According to r2SCAN-D4//ωB97X-D3(BJ), the gas-phase ligand exchange Rh(MeCp)(chd) + AlH3 → RhH(chd) + AlH2(MeCp) (chd: 1,3-cyclohexadiene) (remark: not checked against measurements) has a 298 K reaction enthalpy of 149.5 kJ mol⁻¹.